Calculated properties

When Ir at the Mg position in normal spinel magnesium aluminate is calculated with DD-RSH-CAM, the shortest Ir–O bond length, q = +3 is 1.82 Å, the off-center displacement of Ir (charge state +3) is 0.04 Å, the shortest Ir–O bond length, q = +2 is 1.90 Å, the off-center displacement of Ir (charge state +2) is 0.14 Å, the shortest Ir–O bond length, q = +1 is 1.93 Å and the off-center displacement of Ir (charge state +1) is 0.16 Å.